{"formula": "Mg2Y Laves phase(11-20) surface", "xc": "r²SCAN", "workfunction [eV]": 3.64}
{"formula": "Fe7Ni2", "sg": "P-3m1", "case": "(10-10) surface", "xc": "r²SCAN", "workfunction [eV]": 4.28}
{"formula": "Pd7Mn3(30-1) surface", "sg": "C2/m, no. 12", "xc": "r²SCAN", "workfunction [eV]": 4.58}
{"formula": "Tl3Pu2(105) surface", "sg": "I4/mmm, no. 139", "xc": "r²SCAN", "workfunction [eV]": 3.49}
{"formula": "NiRh3", "sg": "P63/mmc", "case": "(30-31) surface", "xc": "r²SCAN", "workfunction [eV]": 4.90}
{"formula": "Al2Nb(11-22) surface", "sg": "P63/mmc, no. 194", "xc": "r²SCAN", "workfunction [eV]": 4.30}
{"formula": "Pd5B2(111) surface", "sg": "C2/c, no. 15", "xc": "r²SCAN", "workfunction [eV]": 4.48}
{"formula": "Ni7Hf3(011) surface", "sg": "P-1, no. 2", "case": "spin-unpolarized", "xc": "r²SCAN", "workfunction [eV]": 3.23}
{"formula": "ThCr2Si2-type SrPd2Sb2", "sg": "I4/mmm", "case": "(105) surface", "xc": "r²SCAN+rVV10", "workfunction [eV]": 3.55}
{"formula": "Pd5PtSi", "sg": "P4/mmm", "case": "(112) surface", "xc": "r²SCAN", "workfunction [eV]": 5.15}
{"formula": "WTa4(301) surface", "sg": "I4/m, no. 87", "xc": "r²SCAN", "workfunction [eV]": 4.02}
{"formula": "InCo2Y6(110) surface", "sg": "Immm, no. 71", "xc": "r²SCAN", "workfunction [eV]": 3.51}